Simulation summary

formula	symmetry	functional	result
AlGaNi2S5	No. 160	r2SCAN+rVV10	largest atomic moment 1.33 μB; lead of parallel spins over the best other order -158 meV per magnetic atom
SnPbSe2	No. 166	HSE06 with spin-orbit coupling	excess of the least direct gap over the band gap by HSE06 with spin-orbit coupling 0.00 eV; narrowing of HSE06's band gap by spin-orbit coupling -0.01 eV; band gap by HSE06 without spin-orbit coupling 0.13 eV